Simulation summary

Crystal & Space group & Functional & Remark & Computed VBM–CBM gap [eV] & experiment \\
\hline
Ti2PN & P63/mmc & DFT-r2SCAN & - & 0.00 & - \\
tetragonal CdHgLi₂Rb₂S₄ & P-4m2, #115 & DFT-HSE06 & - & 2.47 & - \\
O3-CoLiO₂ & - & DD-r2SCANH & - & 4.42 & - \\
Mg3CdPo4 & I-42m & DFT-HSE06 & - & 1.45 & - \\
hexagonal NaCs₂As₃O₉ & P6₃/m, #176 & DD-r2SCANH with spin-orbit coupling & - & 7.57 & - \\
monoclinic NbNaSiO₅ & P2₁/c, #14 & DFT-HSE06 & - & 5.04 & - \\
rhombohedral IrSc₃O₆ & R-3, #148 & DFT-HSE06 & - & 3.88 & - \\
rhombohedral Zn(OH)₂·H₂O & R3, #146 & DFT-HSE06 & - & 5.49 & - \\
tetragonal ordered HgSe₀.₅S₀.₅ & I-42d, #122 & DFT-r2SCAN & - & 0.00 & - \\
tetragonal CdAsP & P4₁22, #91 & DFT-HSE06 & - & 1.17 & - \\
orthorhombic perovskite RhPrO₃ & - & DFT-HSE06 & 4f levels left out & 2.21 & - \\
rhombohedral SnInCo₃Hf₂ & R3m, #160 & DFT-HSE06 & - & 0.00 & - \\
orthorhombic Al₂CuRbTe₄ & Ama2, #40 & r2SCAN+rVV10 & - & 1.29 & - \\
Bi12SiO20 & I23 & DFT-HSE06 & - & 3.68 & band gap = 3.25 eV (298 K) \\
rhombohedral BeAlTiO₆B & R3, #146 & r2SCAN+U & - & 3.54 & - \\
tetragonal Au₆Pd₅Sb & P4/mmm, #123 & DFT-r2SCAN & - & 0.00 & - \\
orthorhombic PdKTe & Pnma, #62 & DFT-PBEsol & - & 0.00 & - \\
monoclinic SnPd₃O₈ & P2₁/c, #14 & DFT-HSE06 & - & 1.77 & - \\
orthorhombic Al₂Dy₂TeSe₅ & Amm2, #38 & DFT-HSE06 & 4f levels left out & 1.07 & - \\
trigonal Hf₂Mg₂Te₄IBr₃ & P3m1, #156 & DFT-HSE06 & without spin-orbit coupling & 0.09 & - \\
orthorhombic WMn₂ZnN₄ & Pmn2₁, #31 & DFT-HSE06 & - & 3.05 & - \\
cubic Bi₄Au₃Lu₃ & I-43d, #220 & DFT-HSE06 & - & 0.61 & - \\
orthorhombic NiCo₂HoB₂ & Cmmm, #65 & DFT-r2SCAN & 4f levels left out & 0.00 & - \\
monoclinic Sb₄SeS₆ & P2, #3 & DD-RSH-CAM with spin-orbit coupling & - & 1.36 & - \\
tetragonal Mg₃Pb₄Tl₂Ge₄S₁₆ & I-42d, #122 & DFT-HSE06 & - & 3.06 & - \\
monoclinic BAsO₃ & Cc, #9 & G0W0 with spin-orbit coupling & - & 7.47 & - \\
ScZrC2 & R-3m & DFT-r2SCAN & - & 0.00 & - \\
SrCoN & P4/mmm & DFT-r2SCAN & - & 0.07 & - \\
monoclinic In₂AgLiTe₄ & Pc, #7 & DFT-HSE06 & - & 1.67 & - \\
monoclinic NOPF₆ & Pc, #7 & DFT-HSE06 & - & 4.84 & - \\
cubic PbTe₂ & Pa-3, #205 & DFT-HSE06 & without spin-orbit coupling & 0.75 & - \\
rhombohedral PtCa₄O₆ & R-3c, #167 & DFT-r2SCAN & - & 2.86 & - \\